## tetragonal La₂AsSe (space group I4₁/amd), (001) facet, 6.1 Å film
r2SCAN+SOC results
density of states within about 0.2 eV of the Fermi level: 0.495 states/eV per atom

## Rh₄NiZn, (100) thin film, about 13 Å thick (on the ordered crystal's own axes), with Co for the outermost Ni
DFT (PBEsol) results
density of states within about 0.2 eV of the Fermi level: 1.557 states/eV per atom
spin polarisation near the Fermi level: -0.11 %
largest spin moment on one atom: 1.694 μB

## hexagonal YbHg₂ (space group P6/mmm), (101̄1) facet, 10.6 Å film
r2SCAN meta-GGA results
remark: doubtful
density of states within about 0.2 eV of the Fermi level: 1.324 states/eV per atom

## orthorhombic BaPtZn₃ (space group Cmc2₁), (010) facet, 12.0 Å film
vdW-DF-C09 results
density of states within about 0.2 eV of the Fermi level: 0.475 states/eV per atom

## monoclinic In₅As₂Sb₃ (space group C2/m), (100) facet, 11.9 Å film
HSE12s results
remark: doubtful: the cells may differ in a second way, such as a distortion that only some of them made, so their differences needn't come from the stated change
density of states within about 0.2 eV of the Fermi level: 0.279 states/eV per atom

## CaLaPd₄Ga₂, (112̄0) thin film, about 9 Å thick, with Ba for the outermost Ca
r2SCAN meta-GGA results
density of states within about 0.2 eV of the Fermi level: 0.575 states/eV per atom

## Au3GaSn (space group P21/m)
HSE12s+SOC results
density of states within about 0.2 eV of the Fermi level: 0.306 states/eV per atom

## L12 TaRh₃ (space group Pm3̄m), (111) facet, 17.8 Å film
DFT-LDA results
density of states within about 0.2 eV of the Fermi level: 0.748 states/eV per atom

## Sc2Co3Al, (10-10) film, about 9 Å thick (on the ordered crystal's own axes), with Fe for the outermost Co
HSE06 hybrid DFT results
density of states within about 0.2 eV of the Fermi level: 0.361 states/eV per atom
spin polarisation near the Fermi level: 37.27 %
largest spin moment on one atom: 2.966 μB

## rhombohedral Ba₂PtCuZn₆ (space group R3̄m)
DFT (PBEsol) results
density of states within about 0.2 eV of the Fermi level: 0.552 states/eV per atom
shear modulus (Hill average): 18.04 GPa
Young's modulus (Hill average): 49.48 GPa
elastic constant C11: 102.8 GPa
elastic constant C12: 53.95 GPa
elastic constant C13: 47.86 GPa

## tetragonal Nb₆WRh (space group I4/mmm), (100) facet, 6.8 Å film
r2SCAN meta-GGA results
density of states within about 0.2 eV of the Fermi level: 1.034 states/eV per atom

## tetragonal Sr₃Ca₄Zn (space group P4/mmm), (110) facet, 11.0 Å film
r2SCAN meta-GGA results
density of states within about 0.2 eV of the Fermi level: 1.184 states/eV per atom

## tetragonal HfTaSe (space group P4/nmm)
vdW-DF3-opt2 results
density of states within about 0.2 eV of the Fermi level: 0.618 states/eV per atom

## tetragonal CaNiCN (space group P4/nmm), (100) facet, 5.1 Å film
DFT (PBEsol) results
remark: doubtful
density of states within about 0.2 eV of the Fermi level: 0.451 states/eV per atom

## Ta5W2 (space group R-3m)
BEEF-vdW results
density of states within about 0.2 eV of the Fermi level: 0.972 states/eV per atom

## Ti5In2Sn (space group I4/mmm), (100) surface, 10.3 Å film
HSE06 hybrid DFT results
density of states within about 0.2 eV of the Fermi level: 0.722 states/eV per atom